The (010) surface of In2Au2Sn (P21/m) (9.4 Å film) was studied in HSE06 hybrid DFT (remark: doubtful: it includes the strain energy of another functional's geometry), where its surface energy γ equals 0.65 J/m^2. Within PET-OMat-S (machine-learned potential), Pb substituting for Bi in Ti6ZnBi (P-6m2) (1 in 6) is found to have an energy of substitution of 0.11 eV.